Mg2Be2OTe3 in P-4m2 by mBJ → electron effective mass m* 0.37 m_e
CsRbMg2Cl6 in Fm-3m by r2SCAN+D3(BJ)-ATM → electron effective mass m* 0.38 m_e
GaAlAu2S4 in I-4 by OFR2 → electron effective mass m* 0.11 m_e
RbCsSiH6 in F-43m by LDA → electron effective mass m* 0.42 m_e
MgCa2H6 in P-3m1 by WC (remark: doubtful) → electron effective mass m* 0.44 m_e
TiP2O6F2 in P-3m1 by TASK (remark: doubtful) → electron effective mass m* 1.62 m_e
Ga3InTe2S2 in P3m1 by HSE06+D3(BJ) → electron effective mass m* 0.18 m_e
InAg2BSe4 in I-4 by r2SCAN+D3(BJ) → electron effective mass m* 0.12 m_e
Mg2LiKAs2 in P4mm by GGA-PBEsol → electron effective mass m* 0.17 m_e
Al2Ga3InN6 in Cm by PBEsol+D3 → electron effective mass m* 0.18 m_e
In3CuP2Se2 in P-4m2 by LAK → electron effective mass m* 0.08 m_e
Hf2N2Se in P6_3/mmc by GGA-PBEsol → electron effective mass m* 0.42 m_e
Ag2ZnSiSTe3 in Cm by rMS-RPBEl → electron effective mass m* 0.10 m_e
Zn4SSe2Te in I-42m by HSE → electron effective mass m* 0.14 m_e
Cu2CaSiS4 in I-42m by LDA → electron effective mass m* 0.22 m_e
Al2GaN3 in I-4m2, -3% equibiaxial strain in (001), other strain components zero by GGA-PBEsol → electron effective mass m* 0.38 m_e